alpha-Al2O3 (R-3c), C on Al's site, net spin 0 μB at charge -1 and 1 μB at charge -2, in a metastable form at charge -1
functional: HISS
remark: it has rearranged away from the named sites; one charge is never the lowest (negative U); one vibration describes it poorly; such values missed their lab check
Huang–Rhys factor S for relaxation in charge state -1 from the geometry of charge state -2: 33
ħΩ (charge -1, -1/-2 configuration coordinate): 90 meV
Huang–Rhys factor S for relaxation in charge state -2 from the geometry of charge state -1: 23
ħΩ (charge -2, -1/-2 configuration coordinate): 87 meV
FWHM at 0 K of the luminescence from hole capture by a centre of charge -2: 0.62 eV

wurtzite GaN, Rh interstitial (Rh_i), charge +1, spin 1, about C3v symmetry, nucleus: Ga with 4 N at 1.94 to 1.96 Å, 3.95 Å from the atom with the most spin, mean of 3 alike
functional: hybrid DFT (HSE06)
remark: the isotropic part lacks core polarization
isotropic hyperfine parameter a(⁶⁹Ga): 21.7 MHz
axial hyperfine coupling constant b of ⁶⁹Ga (with A∥ = a + 2b): 2.25 MHz